First-principles data

- mercury selenide (R3m), in the unit cell of CdSe: PBEsol bulk modulus B_0 59 GPa [expt.: unstrained HgSe (F-43m): bulk modulus 53.8 GPa]
- Hg2Cd5Se7 (R3m): Stillinger-Weber (force field) atomic volume 27.8 Å³/atom
- Ni2PtRu3 (Pmma), in the unit cell of Fe3PtNi2: HSE06 theoretical bandgap energy 0.00 eV
- ordered ZnP0.5As1.5 (Cmc2_1): PBE0 theoretical bandgap energy 1.48 eV
- Cu2Fe (Fmmm), (001) plane strained biaxially by -0.75%: GAM (remark: not the ground state) theoretical bandgap energy 0.00 eV
- Bi2SeO6 (Ccce): MACE-MPA-0 (machine-learned potential) bulk modulus B_0 135 GPa
- OsN3O3Br (P63mc): rVV10 lowest zone-centre optic mode frequency (negative when imaginary) 23.64 cm^-1
- LaInZnTe3 (Cmcm): BEEF-vdW (remark: doubtful: it includes the strain energy of another functional's geometry) ΔE_f -0.86 eV/atom
- In2CuAg2Ni (P3m1): OFR2 (remark: doubtful: it includes the strain energy of another functional's geometry) ΔE_f 0.03 eV/atom
- strontium hexaboride (Pm-3m), -0.75% [110] uniaxial strain: r²SCAN (remark: without LO-TO splitting) top zone-centre optical mode 1215 cm^-1
- Ni3Pt4Ir2Fe3 (P2/m): EV93 mean density of states in a window of roughly ±0.4 eV centred on E_F 0.832 states/eV per atom, spin polarisation in the vicinity of the Fermi level -16.75 %, largest single-site spin moment (m_max) 3.163 μ_B
- Pt2GeSn (Fdd2): MACE-MPA-0 (machine-learned potential) atomic volume 19.0 Å³/atom
- Co7Pt (Fm-3m), +1% biaxial strain in the (001) plane: PBEsol magnetic moment per atom 1.49 μ_B/atom
- WNbCr2N4 (P3m1), (0001) plane strained biaxially by +1.6%: PBEsol atomic volume 11.2 Å³/atom
- NiMn7 (Pmmm), (001) plane strained biaxially by +3%: PBEsol (remark: doubtful) theoretical bandgap energy 0.00 eV
- NiCs2TeO6 (P-3m1): r²SCAN ΔE_f -1.39 eV/atom
- Cs2SiH6 (Fm-3m): r²SCAN arithmetic mean of the Voigt and Reuss shear moduli 8.73 GPa, E_VRH 22.55 GPa, elastic constant C11 29.00 GPa, elastic constant C12 12.56 GPa, elastic constant C44 9.09 GPa
- Ag3Ti5 (P4/mmm): PBEsol elastic constant C13 112.8 GPa, elastic constant C33 163.6 GPa, elastic constant C44 73.45 GPa, Poisson's ratio (Voigt–Reuss–Hill average) 0.334, longitudinal wave speed c_L in a polycrystal 5.069 km/s, transverse elastic wave velocity in the polycrystal 2.530 km/s
- LiZrPt2 (P4/mmm): LDA ΔE_f -0.88 eV/atom
- dimanganese nitride (P-31m), uud state: HSE06 magnetic moment per atom 0.64 μ_B/atom
- Tl2CuMnCl6 (C2/m), spins parallel: PBEsol magnetic moment per atom 0.40 μ_B/atom
- SrZnSi (Pnma): MACE-MPA-0 (machine-learned potential) arithmetic mean of the Voigt and Reuss shear moduli 28.06 GPa, E_VRH 70.96 GPa, Poisson's ratio (Voigt–Reuss–Hill average) 0.265, longitudinal wave speed c_L in a polycrystal 4.426 km/s, transverse elastic wave velocity in the polycrystal 2.504 km/s, Debye temperature from elastic constants 294.1 K
- Cu2ScO4 (I4_1/a): HSE06 magnetic moment per atom 0.14 μ_B/atom
- AgMg3Ca4Sr4 (P1), at 1 GPa: r²SCAN (remark: doubtful: the cells may differ in a second way, such as a distortion that only some of them made, so their differences needn't come from the stated change) mean density of states in a window of roughly ±0.4 eV centred on E_F 0.890 states/eV per atom
- Mg2ScPd3 (P4/mmm): BEEF-vdW mean density of states in a window of roughly ±0.2 eV centred on E_F 0.467 states/eV per atom, arithmetic mean of the Voigt and Reuss shear moduli 25.88 GPa, E_VRH 70.96 GPa, elastic constant C11 106.4 GPa, elastic constant C12 86.03 GPa, elastic constant C13 84.19 GPa
- Pd3MnLa2P4 (P-4m2): r²SCAN (remark: not the ground state) mean density of states in a window of roughly ±0.2 eV centred on E_F 0.290 states/eV per atom, spin polarisation in the vicinity of the Fermi level 5.75 %, arithmetic mean of the Voigt and Reuss shear moduli 47.47 GPa, E_VRH 125.0 GPa, elastic constant C11 179.3 GPa, elastic constant C12 81.67 GPa
- NaAg2GaCl6 (R3): PBEsol atomic volume 22.3 Å³/atom
- KAsS3 (Immm): M06-SX (remark: doubtful) hole conductivity effective mass (directional harmonic mean) 1.044 mₑ
- Sc3In2BN6 (Pm): PBEsol (remark: without LO-TO splitting) top zone-centre optical mode 1173 cm^-1
- B5P2AsSb2 (Imm2): r²SCAN+D3(BJ) CBM effective mass 0.37 mₑ
- W2Ag4CuNi (P4/nmm): MACE-MPA-0 (machine-learned potential) lowest zone-centre optic mode frequency (negative when imaginary) -38.64 cm^-1
- aluminum telluride (Imm2): r²SCAN atomic volume 32.7 Å³/atom